Simulation summary

r2SCAN+rVV10//rev-vdW-DF2 predicts that SiH₂F(ads) → SiH₂(ads) + F(ads) on the Mo(321) surface (remark: not checked against measurements) has a reaction energy for separately adsorbed reactants and products of -0.42 eV.
rev-vdW-DF2 predicts that the reaction CH3NH* → CH3* + NH* on Al-terminated RuAl(100) (remark: not checked against measurements) has a reaction energy for separately adsorbed reactants and products of 0.02 eV.
RPBE//rev-vdW-DF2 predicts that cyclo[C(CH₂CH₃)(O)CCHCHCH]* + * → cyclo[C(CH₂CH₃)(O)CCCHCH]* + H* over Ru(10-15) (remark: not checked against measurements) has a reaction energy for separately adsorbed reactants and products of -0.25 eV.
rev-vdW-DF2 predicts that the WF₆* + SiH₃* → WF₅* + SiH₃F* step on the (112) surface of tetragonal WSi₂ with Si termination (remark: this method puts whole depositions too far uphill) has a reaction energy for separately adsorbed reactants and products of -0.06 eV.
RPBE//rev-vdW-DF2 gives surface decomposition of AlBrCl* to AlCl* + Br* on the Al termination of Al₃Ta(110) (remark: this method puts whole depositions too far uphill) a reaction energy for separately adsorbed reactants and products of 0.40 eV.
r2SCAN+rVV10//rev-vdW-DF2 gives the reaction SiF(CH3)2* → Si(CH3)2* + F* on W(110) (remark: not checked against measurements) a reaction energy for separately adsorbed reactants and products of 0.06 eV.
optB88-vdW//rev-vdW-DF2 predicts that the reaction Si2H6* + Cl* → SiH3SiH2* + HCl* on Cu(111) (remark: not checked against measurements; an adsorbate has partly split) has a reaction energy for separately adsorbed reactants and products of 1.02 eV.
PBE0-D3(BJ) on r2SCAN+rVV10 geometries predicts that the reaction Ge-O + H2 → Ge-H + H-O of one molecule with one Ge-O bond in GeO₂ glass (representative scissile bond of 1.75 Å, attacked Ge center 4-fold coordinated by O, departing O 2-fold by Ge with a bond angle of 132°) (remark: the same calculation in r2SCAN+rVV10 missed its lab check on reaction energies; a learned potential made the glass; reducing the cations instead may be far more favourable) has a reaction energy ΔE referenced to the isolated molecule and the bare glass, negative if favorable of 0.42 eV.
r2SCAN+rVV10//rev-vdW-DF2 predicts that the reaction HBr* + O* → OH* + Br* on Si-terminated hexagonal MoSi2(10-11) (remark: not checked against measurements; the surface itself rearranges) has a reaction energy for separately adsorbed reactants and products of -1.55 eV.
optB88-vdW//rev-vdW-DF2 gives the reaction H2* → 2 H* on Al-terminated θ-CuAl2(001) precovered with 9.6 Cl per nm² (slab area 1.46 × 10⁻¹⁴ cm² per cell) (remark: not checked against measurements; the surface itself rearranges; the layer has a lower arrangement that the search missed; may include a further rebuilding of the surface) a reaction energy for separately adsorbed reactants and products of -0.42 eV.
r2SCAN+rVV10//rev-vdW-DF2 predicts that the reaction BH3* → BH2* + H* on Rh(111) (remark: not checked against measurements; the slab's lower magnetic state isn't used) has a reaction energy for separately adsorbed reactants and products of -0.12 eV.
RPBE//rev-vdW-DF2 gives amidinate ligand loss Al(Me-amd)(CH₃)₂* → Al(CH₃)₂* + Me-amd* on mixed Al/Sc-terminated Al₃Sc(111) (Me-amd: N,N'-dimethylacetamidinate) (remark: this method puts whole depositions too far uphill) a reaction energy for separately adsorbed reactants and products of -0.03 eV.
rev-vdW-DF2//r2SCAN+rVV10 gives the reaction O-H* + Hf(OiPr)4 → O-Hf(OiPr)3* + iPrOH (Hf(OiPr)4 = tetraisopropoxohafnium) on wurtzite CoO(0001) with 5.7 bridging OH per nm² (a model of cobalt's native oxide) (1.40 nm² cell) (remark: not checked against measurements; this method nearly closes the oxide's gap) a reaction energy to the adsorbed products, relative to the separated reactants of -2.13 eV, a net reaction energy with reactants and products at infinite separation of -1.60 eV and a byproduct desorption energy, E_des of 0.53 eV.
rev-vdW-DF2 gives Mo(NH₂)F₆* → Mo(HF)(NH)F₅* on the Mo/N-terminated β-Mo₂N(001) surface (remark: this method puts whole depositions too far uphill; a bond is so stretched that an adsorbate may be little more than its pieces) a reaction energy for separately adsorbed reactants and products of 0.68 eV.
r2SCAN+rVV10 predicts that the reaction C4H10N* + H2O → BuNH2 + OH* at a full inhibitor layer of butylamine (bound by BuNH2 + OH* → C4H10N* + H2O; 4.2 per nm²) on amorphous HfO₂ with 6.7 OH/nm² (1.19 nm² of surface per supercell) (remark: this method missed its lab check on layers' densities and losses; one patch of a glass that a learned potential made) has a reaction energy to the adsorbed products, relative to the separated reactants of -0.87 eV, a net reaction energy with reactants and products at infinite separation of -0.13 eV and a byproduct desorption energy, E_des of 0.74 eV.
r2SCAN+rVV10 predicts that the reaction Si2H6(g) + Cl* → SiH3* + SiH3Cl(g) (exchange with a surface group; the two bonds swap partners) at a surface Si atom that is rebonded to a step on Si(001)-(2×1):Cl with rebonded SB steps (slab model with a 4.73 nm² lateral cell) (remark: not checked against measurements; other bonds change too; the product isn't quite the equation's) has a net reaction energy including product desorption, from separated reactants to separated products of -0.30 eV and a reaction energy from separated reactants to adsorbed products, before desorption of 1.47 eV.
HSE06-D3(BJ)//r2SCAN+rVV10 predicts that the reaction O-Hf(NEtMe)3* + O → O-HfO(NEtMe)2* + NEtMe (ligand's substitution by a radical; following O-H* + Hf(NEtMe)4 → O-Hf(NEtMe)3* + HNEtMe; the grafted Hf is bonded to one O and one OH of the surface) on α-cristobalite SiO2(101) with 4.9 single silanols per nm² (1.63 nm² cell) (remark: not checked against measurements) has a net reaction energy including product desorption, from separated reactants to separated products of -2.12 eV and an E_rxn at the most stable site found (separated products vs. separated reactants) of -2.16 eV.
rev-vdW-DF2 predicts that the reaction PF2* → PF* + F* on Si-terminated IrSi(011) (axes b < a < c) (remark: not checked against measurements) has a reaction energy for separately adsorbed reactants and products of -0.94 eV.
optB88-vdW//rev-vdW-DF2 predicts that the reaction RhCl(PF3)* → Rh(PF3)* + Cl* on Al/Rh-terminated RhAl(110) (remark: this method puts whole depositions too far uphill) has a reaction energy for separately adsorbed reactants and products of 0.15 eV.
r2SCAN+rVV10//rev-vdW-DF2 gives the reaction Si2* → 2 Si* on Si-terminated C54-TiSi2(111) (remark: not checked against measurements; the surface itself rearranges) a reaction energy for separately adsorbed reactants and products of 0.38 eV.
optB88-vdW//r2SCAN+rVV10 gives the reaction [C4H7O]* + Mo(PhEt)2 → [C4H7O]Mo(PhEt)* + PhEt (Mo(PhEt)2 = bis(ethylbenzene)molybdenum) at a full inhibitor layer of butanal (bound by butanal → C4H7O* + ½ H2; 5.6 per nm²) on bare TiN(100) (1.78 nm² cell) (remark: not checked against measurements; its electronic state is in doubt) a reaction energy to the adsorbed products, relative to the separated reactants of 2.09 eV.
r2SCAN+rVV10 gives the reaction N-[C3H7Cl2Si]* + Hf(NMe2)4 → N-Hf(NMe2)3* + [C3H7Cl2Si]NMe2 (Hf(NMe2)4 = tetrakis(dimethylamido)hafnium) at a full inhibitor layer of trichloro(propyl)silane (bound by Si(nPr)Cl3 + H* → SiC3H7Cl2* + HCl; 2.6 per nm²), less one molecule per cell, on amorphous Si₃N₄ film surface with NH₂ and NH site densities of 4.3 and 4.3 nm⁻², respectively (1.16 nm² of surface per supercell) (remark: not checked against measurements; its edge-sharing tetrahedra may be unusually reactive; one patch of a glass that a learned potential made; the slab has a lower form) a reaction energy to the adsorbed products, relative to the separated reactants of -0.50 eV.
optB88-vdW//rev-vdW-DF2 predicts that dissociation of adsorbed SiHOC(CH₃)(CHC(CH₃)(O)) into adsorbed SiOC(CH₃)(CHC(CH₃)(O)) and an adsorbed H atom on the (111) surface of Ir (remark: not checked against measurements) has a reaction energy for separately adsorbed reactants and products of 0.07 eV.
r2SCAN+rVV10//rev-vdW-DF2 gives the reaction AlH(iPr-amd)* → Al(iPr-amd)* + H* on Co(0001) (iPr-amd: N,N'-diisopropylacetamidinate) (remark: this method puts whole depositions too far uphill) a reaction energy for separately adsorbed reactants and products of -1.42 eV.